With DFT-r2SCAN, we obtain for the 193Ir Mössbauer spectrum of YIr2CuB in P4/mmm an iridium quadrupole splitting Δ of 4.02 mm/s, a V_zz(Ir) of 23.7 ×10²¹ V/m² and an EFG asymmetry parameter η at the Ir site of 0.79.
With DFT-r2SCAN, we obtain for the 197Au Mössbauer spectrum of orthorhombic SrAuAl₄ in #63 a gold quadrupole splitting Δ of -0.42 mm/s, a V_zz(Au) of -3.74 ×10²¹ V/m² and an EFG asymmetry parameter η at the Au site of 0.63.
With DFT-r2SCAN, we obtain for the 197Au Mössbauer spectrum of monoclinic Ca₈Ag₂Au in #12 a gold quadrupole splitting Δ of -0.90 mm/s, a V_zz(Au) of -7.79 ×10²¹ V/m² and an EFG asymmetry parameter η at the Au site of 0.74.
Calculations on the 197Au Mössbauer spectrum of monoclinic AuGaSi in #12 with DFT-r2SCAN yield a gold quadrupole splitting Δ of 2.43 mm/s, a V_zz(Au) of 20.6 ×10²¹ V/m² and an EFG asymmetry parameter η at the Au site of 0.84.
Calculations on the 193Ir Mössbauer spectrum of tetragonal La₂IrIn in #123 with DFT-r2SCAN yield an iridium quadrupole splitting Δ of 1.10 mm/s, a V_zz(Ir) of 7.16 ×10²¹ V/m² and an EFG asymmetry parameter η at the Ir site of 0.00.
Calculations on the 193Ir Mössbauer spectrum of HfIrPdGa in I-4m2 with DFT-r2SCAN yield an iridium quadrupole splitting Δ of -1.96 mm/s, a V_zz(Ir) of -12.7 ×10²¹ V/m² and an EFG asymmetry parameter η at the Ir site of 0.00.
Calculations on the 193Ir Mössbauer spectrum of tetragonal LaNiIrGa₂ in #129 with DFT-r2SCAN yield an iridium quadrupole splitting Δ of 4.31 mm/s, a V_zz(Ir) of 27.9 ×10²¹ V/m² and an EFG asymmetry parameter η at the Ir site of 0.00.
With DFT-r2SCAN, we obtain for the 197Au Mössbauer spectrum of orthorhombic Au₂CuGa in #38 a gold quadrupole splitting Δ of -0.92 mm/s, a V_zz(Au) of -8.39 ×10²¹ V/m² and an EFG asymmetry parameter η at the Au site of 0.42.
Calculations on the 193Ir Mössbauer spectrum of MoIrZn2 in P4mm with DFT-r2SCAN yield an iridium quadrupole splitting Δ of 0.14 mm/s, a V_zz(Ir) of 0.89 ×10²¹ V/m² and an EFG asymmetry parameter η at the Ir site of 0.00.
Calculations on the 197Au Mössbauer spectrum of FePd2Au2 in I4/mmm with DFT-r2SCAN yield a gold quadrupole splitting Δ of 0.10 mm/s, a V_zz(Au) of 0.95 ×10²¹ V/m² and an EFG asymmetry parameter η at the Au site of 0.00.
With DFT-r2SCAN, we obtain for the 197Au Mössbauer spectrum of monoclinic Ag₅Au₂Zn₁₂ in #12 a gold quadrupole splitting Δ of 0.88 mm/s, a V_zz(Au) of 7.67 ×10²¹ V/m² and an EFG asymmetry parameter η at the Au site of 0.70.
Calculations on the 197Au Mössbauer spectrum of triclinic C₁₄H₂₆AuF₆N₁₀Ni₂O₄P in #2 with r²SCAN+rVV10 yield a gold quadrupole splitting Δ of 5.67 mm/s, a V_zz(Au) of 53.4 ×10²¹ V/m² and an EFG asymmetry parameter η at the Au site of 0.06.
With DFT-r2SCAN, we obtain for the 193Ir Mössbauer spectrum of tetragonal MgVRhIr in #99 an iridium quadrupole splitting Δ of 2.32 mm/s, a V_zz(Ir) of 15.0 ×10²¹ V/m² and an EFG asymmetry parameter η at the Ir site of 0.00.
With DFT-r2SCAN, we obtain for the 193Ir Mössbauer spectrum of hexagonal SrIr₂Zn₃ in #191 an iridium quadrupole splitting Δ of -3.08 mm/s, a V_zz(Ir) of -18.4 ×10²¹ V/m² and an EFG asymmetry parameter η at the Ir site of 0.73.
With DFT-r2SCAN, we obtain for the 197Au Mössbauer spectrum of tetragonal Y₂RhAu in #123 a gold quadrupole splitting Δ of 0.02 mm/s.
With DFT-r2SCAN, we obtain for the 193Ir Mössbauer spectrum of orthorhombic IrSbS in #29 an iridium quadrupole splitting Δ of -1.10 mm/s, a V_zz(Ir) of -6.85 ×10²¹ V/m² and an EFG asymmetry parameter η at the Ir site of 0.51.
Calculations on the 197Au Mössbauer spectrum of tetragonal NbPdAu in #107 with DFT-r2SCAN yield a gold quadrupole splitting Δ of -0.30 mm/s, a V_zz(Au) of -2.86 ×10²¹ V/m² and an EFG asymmetry parameter η at the Au site of 0.00.
With DFT-r2SCAN, we obtain for the 197Au Mössbauer spectrum of tetragonal ScRhAuZn in #119 a gold quadrupole splitting Δ of 1.55 mm/s, a V_zz(Au) of 14.6 ×10²¹ V/m² and an EFG asymmetry parameter η at the Au site of 0.00.
With DFT-r2SCAN, we obtain for the 197Au Mössbauer spectrum of orthorhombic Sr₂AuGe₃ in #69 a gold quadrupole splitting Δ of 3.02 mm/s, a V_zz(Au) of 28.5 ×10²¹ V/m² and an EFG asymmetry parameter η at the Au site of 0.03.
With DFT-r2SCAN, we obtain for the 193Ir Mössbauer spectrum of tetragonal Mg₂IrCu in #123 an iridium quadrupole splitting Δ of -2.45 mm/s, a V_zz(Ir) of -15.9 ×10²¹ V/m² and an EFG asymmetry parameter η at the Ir site of 0.00.
With DFT-r2SCAN, we obtain for the 193Ir Mössbauer spectrum of rhombohedral La₈NiIr₃Au₄ in #166 an iridium quadrupole splitting Δ of -0.89 mm/s, a V_zz(Ir) of -5.76 ×10²¹ V/m² and an EFG asymmetry parameter η at the Ir site of 0.11.
With r²SCAN+rVV10, we obtain for the 197Au Mössbauer spectrum of monoclinic AuMo₆Te₆ in #5 a gold quadrupole splitting Δ of 1.10 mm/s, a V_zz(Au) of 9.08 ×10²¹ V/m² and an EFG asymmetry parameter η at the Au site of 0.94.
Calculations on the 193Ir Mössbauer spectrum of BaCaIrGa in R3m with r²SCAN+rVV10 yield an iridium quadrupole splitting Δ of 2.90 mm/s, a V_zz(Ir) of 18.8 ×10²¹ V/m² and an EFG asymmetry parameter η at the Ir site of 0.00.
Calculations on the 193Ir Mössbauer spectrum of Na4IrSbO6 in C2 with DFT-r2SCAN yield an iridium quadrupole splitting Δ of 0.11 mm/s, a V_zz(Ir) of 0.74 ×10²¹ V/m² and an EFG asymmetry parameter η at the Ir site of 0.03.
With r²SCAN+rVV10, we obtain for the 193Ir Mössbauer spectrum of Ca2IrZn in R3m an iridium quadrupole splitting Δ of 1.78 mm/s, a V_zz(Ir) of 11.5 ×10²¹ V/m² and an EFG asymmetry parameter η at the Ir site of 0.00.
With DFT-r2SCAN, we obtain for the 193Ir Mössbauer spectrum of orthorhombic YIrAl₄ in #51 an iridium quadrupole splitting Δ of -2.03 mm/s, a V_zz(Ir) of -13.2 ×10²¹ V/m² and an EFG asymmetry parameter η at the Ir site of 0.13.
With DFT-r2SCAN, we obtain for the 193Ir Mössbauer spectrum of monoclinic La₄IrPd in #11 an iridium quadrupole splitting Δ of -4.79 mm/s, a V_zz(Ir) of -29.2 ×10²¹ V/m² and an EFG asymmetry parameter η at the Ir site of 0.63.
Calculations on the 193Ir Mössbauer spectrum of tetragonal BaIrZn₂In in #123 with DFT-r2SCAN yield an iridium quadrupole splitting Δ of 0.78 mm/s, a V_zz(Ir) of 5.07 ×10²¹ V/m² and an EFG asymmetry parameter η at the Ir site of 0.00.
Calculations on the 193Ir Mössbauer spectrum of tetragonal Sc₅Mg₂RuIr₂ in #127 with DFT-r2SCAN yield an iridium quadrupole splitting Δ of 1.25 mm/s, a V_zz(Ir) of 7.35 ×10²¹ V/m² and an EFG asymmetry parameter η at the Ir site of 0.79.
With DFT-r2SCAN, we obtain for the 193Ir Mössbauer spectrum of hexagonal Ir₂B₃ in #194 an iridium quadrupole splitting Δ of -6.36 mm/s, a V_zz(Ir) of -41.2 ×10²¹ V/m² and an EFG asymmetry parameter η at the Ir site of 0.00.
Calculations on the 193Ir Mössbauer spectrum of monoclinic CaIrGaAl in #12 with DFT-r2SCAN yield an iridium quadrupole splitting Δ of 2.13 mm/s, a V_zz(Ir) of 13.7 ×10²¹ V/m² and an EFG asymmetry parameter η at the Ir site of 0.28.
Calculations on the 193Ir Mössbauer spectrum of monoclinic MgIrP in #14 with DFT-r2SCAN yield an iridium quadrupole splitting Δ of 1.03 mm/s, a V_zz(Ir) of 5.95 ×10²¹ V/m² and an EFG asymmetry parameter η at the Ir site of 0.88.